Calculated properties

r²SCAN+D3(BJ) predicts that MgGa2SiN4 [I-42m] (at 9 GPa) has a cell volume per atom of 10 A^3/atom.